Simulation summary

| formula | space group | functional | remark | bulk modulus [GPa] |
|---|---|---|---|---|
| orthorhombic Ti₃TaNb₂Mo₃Al₃ | Cmm2 | HSE06 | - | 167 |
| GaAl3AsP2Sb | Cm | PBEsol | - | 72 |
| trigonal CdZn₃S₃Te | P3m1 | Stillinger-Weber (force field) | - | 92 |
| trigonal CdSiTeO₆ | P312 | PBEsol | - | 141 |
| orthorhombic Mo₄SiCN₂ | Pmm2 | PET-OMat-S (machine-learned potential) | - | 295 |
| MnFe5Al3 | Fmm2 | PBEsol | doubtful | 181 |
| tetragonal HfTi₅W₂Zn₄ | I4/mmm | PBEsol | - | 141 |
| orthorhombic Sc₃InO₄Cl₂Br₂ | Fmm2 | MACE-MPA-0+D3(BJ) (machine-learned potential) | - | 33 |
| rhombohedral HfGe₄SiN₈ | R3m | PET-OMat-S (machine-learned potential) | - | 203 |
| cubic Ag₃AuIn₈ | Pm3̄m | LDA | - | 70 |
| Sc2BiSbO8 | Cmmm | PET-OMAD-S (machine-learned potential) | - | 164 |
| CsMgN3O6 | R3 | HSE06 | - | 28 |
| orthorhombic AuSnSb₂ | Cmmm | PBEsol | - | 72 |
| orthorhombic InGa₂AlSb₄ | Amm2 | PET-OMat-S (machine-learned potential) | - | 43 |
| trigonal B₂Al₄P₅As | P3m1 | PBEsol | - | 95 |
| orthorhombic Mg₂In | Pmmn | PBEsol | - | 43 |
| trigonal SrGe₂Te₃ | P3̄m1 | PET-OMAD-S (machine-learned potential) | - | 44 |
| tetragonal Ti₂GaSb₃ | P4̄m2 | PBEsol | - | 102 |
| tetragonal In₂Al₃Sb₅ | I4̄m2 | PET-OMAD-S (machine-learned potential) | - | 45 |
| Mg2SnS3O | Cm | HSE06 | - | 49 |
| rhombohedral MgLu₂GeO₆ | R3 | PBEsol | - | 136 |
| Zr3AuN | Pm-3m | MACE-MPA-0 (machine-learned potential) | - | 141 |
| Zr6CN5 | P-31m | PBEsol | - | 258 |
| MoZrCrRu | P4mm | MACE-MPA-0 (machine-learned potential) | - | 199 |
| hexagonal TiAgAl | P6₃/mmc | HSE06 | - | 120 |
| rhombohedral Pd₃Si₂ | R3̄m | PBEsol | - | 172 |
| tetragonal CsKMg₂As₂ | P4mm | PBEsol | - | 22 |
| MgIn2GeN4 | I-42m | PBEsol | - | 143 |
| monoclinic Pb₃Zn₂Te₅ | C2/m | PET-OMAD-S (machine-learned potential) | - | 41 |
| tetragonal CaRhGa | P4/nmm | r²SCAN | - | 57 |
| hexagonal ZrTaAlC | P6₃mc | PBEsol | - | 168 |
| trigonal LaMnSbO₆ | P312 | MACE-MPA-0 (machine-learned potential) | - | 135 |